{"formula": "ZrGa2Al", "sg": "I-4m2, no. 119", "xc": "r2SCAN", "density of states within about 0.2 eV of the Fermi level [states/eV per atom]": 0.269, "mean Fermi velocity [10⁵ m/s]": 7.664, "Drude plasma energy (mean over directions) [eV]": 5.060, "Drude plasma energy (in the basal plane) [eV]": 5.233, "Drude plasma energy (along c) [eV]": 4.697, "resistivity times mean free path, ρλ (mean over directions) [10⁻¹⁶ Ω m²]": 15.76}
{"formula": "NbTiB4", "sg": "P6/mmm, no. 191", "case": "in the ZrTiB4 lattice", "xc": "mBEEF", "density of states within about 0.2 eV of the Fermi level [states/eV per atom]": 0.276}
{"formula": "antiperovskite SnY3C", "xc": "r2SCAN-L", "density of states within about 0.2 eV of the Fermi level [states/eV per atom]": 0.456}
{"formula": "RhAg", "sg": "Pm-3m, no. 221", "xc": "rVV10", "density of states within about 0.2 eV of the Fermi level [states/eV per atom]": 1.107, "mean Fermi velocity [10⁵ m/s]": 3.525, "spin polarisation near the Fermi level [%]": -71.39, "largest spin moment on one atom [μB]": 1.044}
{"formula": "TiTa2Nb3", "sg": "P4/mmm, no. 123", "case": "+1.5% strain applied along the [110] axis", "xc": "r2SCAN", "density of states within about 0.2 eV of the Fermi level [states/eV per atom]": 1.620, "energy relative to the unstrained cell [meV/atom]": 1.001, "uniaxial stress, positive in tension [GPa]": 1.248}
{"formula": "PbSi6C", "sg": "P-42m", "xc": "rMGGAC", "density of states within about 0.2 eV of the Fermi level [states/eV per atom]": 0.123}
{"formula": "TaCoRh2", "sg": "P4/mmm, no. 123", "xc": "HSE06", "density of states within about 0.2 eV of the Fermi level [states/eV per atom]": 0.344, "mean Fermi velocity [10⁵ m/s]": 5.814, "shear modulus (Hill average) [GPa]": 166.9, "Young's modulus (Hill average) [GPa]": 419.2, "elastic constant C11 [GPa]": 447.0, "elastic constant C12 [GPa]": 190.0}
{"formula": "GaP", "sg": "I4mm, no. 107", "xc": "OFR2", "density of states within about 0.2 eV of the Fermi level [states/eV per atom]": 0.361, "mean Fermi velocity [10⁵ m/s]": 8.222}